{"compound": "PtSi3C3Sn", "space_group": "Pm", "method": "PET-OMAD-S (machine-learned potential)", "remark": "without LO-TO splitting", "highest phonon wavenumber at q = 0 (without LO–TO splitting) [cm^-1]": 758}
{"compound": "tetragonal NbPt3", "space_group": "P4/mmm, tetragonal", "method": "optB88-vdW", "remark": "without LO-TO splitting", "highest phonon wavenumber at q = 0 (without LO–TO splitting) [cm^-1]": 228}
{"compound": "trigonal TaSi2C3", "space_group": "P3m1, trigonal", "system": "-1% uniaxial strain along [0001]", "method": "DFT (PBEsol)", "remark": "without LO-TO splitting", "highest phonon wavenumber at q = 0 (without LO–TO splitting) [cm^-1]": 799}
{"compound": "monoclinic PbZn3TeSe3", "space_group": "Pm, monoclinic", "method": "hybrid DFT (HSE06)", "remark": "without LO-TO splitting", "highest phonon wavenumber at q = 0 (without LO–TO splitting) [cm^-1]": 218}